Calculated properties

[r²SCAN+D3] GaSiTeS glass (atomic ratio Ga:Si:Te:S = 14:9:10:67) (remark: a learned potential made the glass): formation energy per atom = -0.358 eV per atom